Within PBE+SOC, ordered Sn<sub>0.125</sub>Si<sub>0.25</sub>Ge<sub>0.625</sub> (P-42m, no. 111) is found to have an electronic DOS in a window of about ±0.4 eV centered on the Fermi energy of 0.045 states/eV per atom. Within rev-vdW-DF2, a sheet of GeBi2S2Te2 (R3m) (1 layer) is found to have an energy of cleavage of 0.3 J m⁻². The (001) surface of Na4SnS4 (P-421c) (6.9 Å film) was studied in DFT (PBE) (remark: doubtful: it includes the strain energy of another functional's geometry), where its surface energy per unit area equals 0.4 J m⁻². A Sn-on-Nb substitution in WC-type NbN (under +0.75% of biaxial strain in the (0001) plane, 5.56% Sn) was studied in DFT (PBE) (remark: doubtful), where its electronic DOS in a window of about ±0.4 eV centered on the Fermi energy equals 0.162 states/eV per atom. A Ga-on-Zn substitution in ordered Mg<sub>0.25</sub>Cd<sub>0.5</sub>Zn<sub>0.25</sub>S (P3m1, no. 156) (1 in 4) was studied in DFT (PBEsol), where its unit-cell edge length a equals 4.039 Å, its cell parameter along the c axis equals 13.07 Å, its average distance from the impurity site to the 4 nearest atoms equals 2.466 Å and its relative change in volume per atom equals 1.158 %. Co1 Cu1 (001) (P2/m, no. 10) (6.1 Å film) was studied in r2SCAN meta-GGA (remark: doubtful: it includes the strain energy of another functional's geometry), where its surface energy per unit area equals 1.9 J m⁻². Within MACE-MPA-0 (machine-learned potential), O3 Y2 (001) (P-42<sub>1</sub>c, no. 114) (5.9 Å film) is found to have a surface energy per unit area of 1.2 J m⁻². As measured, O3 Y2 (cubic, Ia-3) has a mean surface energy of 1.66 J/m² (surface enthalpy). Within DFT (PBE), O3 Sn1 Zn1 (001) (C2/m, no. 12) (17.6 Å film) is found to have an EA of 6.6 eV.